Within r²SCAN, tetragonal MnFeAs is found to have a formation energy from the elements of -0.3 eV/atom.
Within HSE06, a (211) slab of BaSe (Pm-3m) (outermost layer BaSe, subsurface BaSe, from the bulk band edges) is found to have a VBM depth below vacuum of 4.4 eV. As measured, BaSe (cubic, Fm-3m) has an ionisation energy of 4.7 eV (298 K, photoelectric threshold).
A scandium vacancy in delafossite AgScO₂ (R-3m) was studied in r2SCAN with HSE06 band edges (remark: further charges may be stable), where its unpaired electron number in the q = -2 state equals 1 and its unpaired electron number in the q = -3 state equals 0.00.
Substitutional magnesium on the aluminum site in ordered In₀.₇₅Al₀.₂₅As (P-43m) (in the growth that favours it most) was studied in r2SCAN+rVV10 with HSE06 band edges, where its E_form at the VBM (q = 0) equals 0.88 eV and its E_form at the VBM (q = -1) equals 0.93 eV.
Within r2SCAN on a learned potential's paths, V_O migration in ζ-Nb₂O₅ (ion charge: -2, path: the easiest) is found to have a diffusion energy barrier of 1.27 eV.
Te vacancy in MgHgTe2 (I-42d) was studied in DD-RSH-CAM, where its trap level E_t − E_v (2+/0) equals 1.07 eV and its trap depth E_c − E_t (2+/0) equals 0.95 eV.
A (112) slab of CaCu₂F₈ (I422) (outermost layer F, subsurface 2 F) was studied in r²SCAN, where its occupied surface-state energy referenced to the valence band top equals 0.58 eV and its mean of the two principal surface stresses (tension positive) equals 0.1 N/m.
A (0001) slab of 4H-Ge (P6₃/mmc) (outermost layer Ge, subsurface Ge, pattern: 1 of 2 that end so, from the bulk band edges) was studied in HSE06, where its VBM depth below vacuum equals 4.8 eV. Measurements on Ge (Fd-3m) find an ionisation energy of 4.8 eV (photoelectric threshold).
Within r2SCAN with HSE06 band edges, a zirconium antisite on the calcium site in Ca₂Zr₃O₈ (C2/m) (in the growth that favours it most) (remark: further charges may be stable) is found to have an E_form at the VBM (q = +2) of -7.96 eV and an E_form at the VBM (q = +1) of -3.41 eV.
A neutral zinc vacancy in defect chalcopyrite ZnGa₂Se₄ (I-4) (Zn-rich) was studied in r²SCAN, where its defect formation enthalpy ΔH_f equals 3.6 eV.
The (100) surface of orthorhombic MnP (Pnma) (ending in P over 2 Mn) was studied in r²SCAN, where its WF equals 5.1 eV.
Within DD-RSH-CAM, interstitial hydrogen in Ca₆SnO₈ (Fm-3m) is found to have a trap level E_t − E_v (+/-) of 5.27 eV and a trap depth E_c − E_t (+/-) of 1.26 eV.
Within r2SCAN with HSE06 band edges, a gallium vacancy in ordered Ga₀.₂₅Al₀.₇₅P (P-43m) (remark: further charges may be stable) is found to have a trap level E_t − E_v (2-/3-) of 1.74 eV and a trap depth E_c − E_t (2-/3-) of 0.58 eV.
Within r2SCAN with HSE06 band edges, substitutional beryllium on the boron site in Ba₂Mg(BO₃)₂ (R-3m) (in the growth that favours it most) (remark: further charges may be stable) is found to have a midgap formation energy of -0.48 eV.
A (14-50) slab of Zr₃Pd₄ (R-3) (outermost layer Pd, subsurface Zr) was studied in r²SCAN, where its WF equals 4.0 eV.
A (0001) slab of Zr₆RhBi₂ (P-62m) (outermost layer Zr₃Rh, subsurface Zr₃Bi₂) was studied in r²SCAN, where its WF equals 3.4 eV.
Zn on Ga's site in GaPoBr (P21/c) was studied in r2SCAN+rVV10 with HSE06 band edges (remark: further charges may be stable), where its emission linewidth at 300 K for electron capture by the 0 charge state equals 0.51 eV.
Within DD-RSH-CAM, P vacancy in Zn2Si2As3P (C2) is found to have a trap level E_t − E_v (+/0) of 0.74 eV, a trap depth E_c − E_t (+/0) of 1.06 eV, a trap level E_t − E_v (0/-) of 0.78 eV and a trap depth E_c − E_t (0/-) of 1.02 eV.
A neutral Co vacancy in Zr5CoPb3 (P63/mcm) (Co-rich) was studied in r²SCAN, where its defect formation enthalpy ΔH_f equals 0.2 eV.
Within HSE06, substitutional lanthanum on the calcium site in Ca₅Ga₆O₁₄ (Cmc2₁) (site 4a at 0 0.03 0) is found to have a trap level E_t − E_v (+/0) of 4.86 eV and a trap depth E_c − E_t (+/0) of 0.05 eV.
Li on Zn's site in CuZn2InSe4 (I-42m) was studied in r2SCAN with HSE06 band edges, where its trap level E_t − E_v (0/-) equals 0.06 eV and its trap depth E_c − E_t (0/-) equals 1.37 eV.
Within RPA+ on r2SCAN's orbitals, Cs migration by the vacancy mechanism in CsCl (CsCl-type, charge -1) (remark: not checked against measurements) is found to have a single-hop diffusion barrier at the shortest hop distance of 4.14 Å of 0.39 eV.
Within r²SCAN, a neutral tantalum vacancy in TaCoP (Pnma) (Ta-rich) is found to have a defect formation enthalpy ΔH_f of 1.3 eV.
Within HSE06, a (110) slab of beta-NH₄LiSO₄ (Pna2₁) (outermost layer O, subsurface 2 H, from the bulk band edges) is found to have an electron affinity (EA) of 0.5 eV.